Computed values

crystal & system & method & remark & non-dissociative adsorption energy (negative if bound) [eV] \\
\hline
OH-terminated amorphous SiO2 (4.1 OH nm⁻²) & isopropoxodimethylaluminium adsorbed on a full inhibitor layer of acetic acid (bound by AcOH + OH* → C2H3O2* + H2O; 3.4 per nm²), less one molecule per cell,, surface cell area 1.45 nm² & HSE06-D3(BJ)//r²SCAN+rVV10 & not checked against measurements; one patch of a glass that a learned potential made; the slab has a lower form & -1.38 \\
bare (0001) face of ruthenium & (cyclopentadienyl)tris(dimethylamido)hafnium adsorbed, surface cell area 1.01 nm² & RPBE//r²SCAN+rVV10 & not checked against measurements; crowded by its periodic images & 1.02 \\
bare W(110) & dicarbonyl(cyclopentadienyl)cobalt adsorbed, 1.13 nm² cell & r²SCAN+rVV10 & the adsorbed molecule has a nearly broken bond & -5.09 \\